Calculated properties

With r²SCAN with HSE06 band edges, we obtain for In replacing Cd in MgCd2ZnO4 [Imma, #74] (site 4a at 0 0 0, in the growth that favours it most) (remark: further charges may be stable; Its formation energy is below zero at every Fermi level, so either the crystal takes up this defect in bulk, or a competing phase that would limit it isn't listed) a formation energy in the +1 charge state with the Fermi level at the valence band maximum of -2.07 eV and a formation energy in the 0 charge state with the Fermi level at the valence band maximum of -0.16 eV.
Calculations on Nb replacing Hf in 1T-hafnium disulfide [P-3m1, #164] (in the growth that favours it most) with r²SCAN+rVV10 with HSE06 band edges yield a formation energy in the +1 charge state with the Fermi level at the valence band maximum of -0.19 eV, a formation energy in the 0 charge state with the Fermi level at the valence band maximum of 0.78 eV and a formation energy in the -1 charge state with the Fermi level at the valence band maximum of 2.23 eV.
With r²SCAN with HSE06 band edges, we obtain for La replacing Ca in CaGeSiO5 [C2/c, #15] (in the growth that favours it most) a formation energy in the +1 charge state with the Fermi level at the valence band maximum of -2.71 eV and a formation energy in the -1 charge state with the Fermi level at the valence band maximum of 7.71 eV.
Calculations on Co replacing Mg in MgCdTe2 [Cm, #8] (site 2a at 0.25 0 0.75, in the growth that favours it most) with r²SCAN+rVV10 with HSE06 band edges yield a formation energy in the 0 charge state with the Fermi level at the valence band maximum of 0.54 eV and a formation energy in the -1 charge state with the Fermi level at the valence band maximum of 2.36 eV.